rev-vdW-DF2//r2SCAN+rVV10 gives the reaction Hf(MeCp)2Me(OMe) → Hf(MeCp)2(OMe)* + Me* (Hf(MeCp)2Me(OMe) = methoxo(methyl)bis(methylcyclopentadienyl)hafnium) at a full inhibitor layer of ethanol (bound by EtOH → C2H5O* + ½ H2; 6.7 per nm²), less one molecule per cell, on bare W(110) (1.48 nm² cell) (remark: not checked against measurements; an unconfirmed saddle; the reference layer relaxed to a lower form) a transition-state energy referenced to the reactants at infinite separation of 1.70 eV, a surface reaction barrier starting from the adsorbed state of 2.28 eV and an inhibitor-induced shift in transition-state energy (inhibited minus uninhibited surface, each at its best site) of 4.24 eV.

ωB97X-D3(BJ) gives gaseous TeOCl2 (name: dichlorooxotellurium) a r(Te-O) of 1.760 Å, a Te–Cl interatomic distance (central atom to ligand) of 2.322 Å, a Cl-Te-Cl bond angle of 95 degrees, a smallest angle subtended at tellurium by its chlorine and oxygen neighbours of 103 degrees and a largest Cl–Te–O bond angle of 104 degrees.

r2SCAN+rVV10 gives the reaction O-H* + HfCl4 → O-HfCl3* + HCl (first ligand exchange) on monoclinic HfO2(-111) with hydroxyl coverages of 2.3 OH/nm² (terminal) and 2.3 OH/nm² (bridging) (1.31 nm² surface cell) a zero-point vibrational energy (ZPVE) correction to the TS energy, relative to the separated reactants of -0.07 eV and a zero-point energy correction to the reaction energy from the separated reactants to the separated products of -0.11 eV.

scalar-relativistic CCSD(T) gives a two-atom system of uncharged V and Ga in free space (lowest state found, E(AB) − E(A) − E(B)) (remark: not checked against measurements) an interatomic potential energy U(r) at r = 2.2 Å of -0.704 eV.

ωB97M-V/C-PCM//B3LYP-D4 gives the aqueous oxidation of the Ge-Ge bond of GeH(SiH3)2-GeH3 (a cluster model of SiGe) by peracetic acid (one-step oxidation pathway at c_etchant = 1 M, model with 3 additional explicit H₂O) (remark: this method missed its lab check; B3LYP-D4 and ωB97M-V disagree, so the saddle may be misplaced; probably too high, as this functional overestimates saddles with a long O-O bond; ωB97M-V's barriers for Ge and SiGe are far above those from measured etch rates) a largest free energy barrier at 25 °C measured from the reactants or any preceding minimum of 167.0 kJ/mol and a common logarithm of the transition-state theory (TST) rate per bond per second in 1 molar etchant at 25 °C of -16.5.

transition-state theory on optB88-vdW//r2SCAN+rVV10 predicts that the reaction Ge2H6 → GeH2(GeH3)* + H* on bare (100)-oriented Si surface reconstructed into a p(2×2) pattern of tilted dimers (1.18 nm² supercell, gas pressure 10 Pa) (remark: r2SCAN+rVV10 missed its lab check on sticking probabilities; a lower path may exist; with estimated vibrations) has an E_a(from adsorbed state, 250 °C) in the Arrhenius rate law of 0.30 eV, a log10 of the rate constant from the adsorbed state in s⁻¹ at 250 °C of 11.1, a log10 of the back-reaction rate constant in s⁻¹ at 250 °C of -5.1 and a log10 of the reactive sticking probability at 250 °C of 0.0.

r2SCAN meta-GGA predicts that an O atom (bonded to 1 In and 2 Ga; to 2 In and 2 Ga without the defect; 3.05 Å from the defect) at an O vacancy holding one H (charge +1; as H on metal; the missing O was bonded to 2 In and 2 Zn; nearest metals In at 2.2 Å, Zn at 2.3 Å, Zn at 3.2 Å, In at 3.3 Å and Ga at 3.5 Å) in a-InGaZnO4 at a low density of 5.24 g/cm³ (remark: such values missed their lab check; a learned potential made the glass; includes a lasting rearrangement of the glass) has a C_Q(¹⁷O) of 4.43 MHz and a quadrupolar asymmetry of 0.33.

transition-state theory on optB88-vdW//r2SCAN+rVV10 gives H2 adsorbed on a full inhibitor layer of pivalic acid (bound by tBuCOOH + OH* → C5H9O2* + H2O; 3.6 per nm²) on a-Al2O3 with a surface OH coverage of 7.2 per nm² (1.11 nm² supercell, gas pressure 10 Pa) (remark: r2SCAN+rVV10 missed its lab check on layers' densities and losses; one patch of a glass that a learned potential made; the slab has a lower form) a log10 θ_eq of the intact molecule at 250 °C, neglecting reactions of -6.9.

RPBE ΔSCF on r2SCAN+rVV10 geometries gives a Br atom (bonded to 3 Cu of the surface) of reacted HBr (split into Br (on Cu) and H (on Cu)) on clean (111) surface of copper (at a coverage of 1.14/nm²) (remark: other products may be lower) an E_B(Br 3d5/2) (E_F = 0, calibrated to one experimental line) of 68.83 eV.

ωB97M-V//ωB97X-D3(BJ) gives gaseous SnH3(OiPr) (name: trihydrido(isopropoxo)tin) a ΔE for cation relaxation from the neutral equilibrium structure of -0.58 eV.

ωB97M-V//ωB97X-D3(BJ) predicts that the gas-phase dissociative ionization e⁻ + Fe(CO)2(NO)2 → Fe(CO)(NO)2 + CO⁺ + 2 e⁻ (remark: not checked against measurements; spin-contaminated) has a thermodynamic threshold energy at 0 K of 15.05 eV.

HSE06 hybrid DFT predicts that N substituting for O, with extra H, close to the interface of amorphous Al2O3 with bixbyite-type In2O3(001) (7.2 Å deep in bixbyite-phase In2O3, relative to interface 1) (remark: one site in one model) has a total spin moment in charge state 0 of 0.00 μ_B.